Formula, Case, Theory, Remark, "log10 of the net rate per site in s⁻¹ at 250 °C, ignoring competing reactions", "log10 of the net rate per site in s⁻¹ at 400 °C, ignoring competing reactions", "log10 of the net rate per site in s⁻¹ at 550 °C, ignoring competing reactions"
a-SiO2 (4.1 OH/nm²), "reaction [C7H17NO2Si]H* + MoO2Cl2 → [C7H17NO2Si]MoO2Cl* + HCl at a full inhibitor layer of (3-aminopropyl)triethoxysilane (bound by APTES + H* → SiC7H18NO2* + C2H6O; 1.4 per nm²), less one molecule per cell,, 10 Pa gas pressure, 1.45 nm² cell", transition-state theory on rev-vdW-DF2//r2SCAN+rVV10, not checked against measurements; one patch of a glass that a learned potential made; the slab has a lower form; with estimated vibrations, -3.0, -2.3, -1.9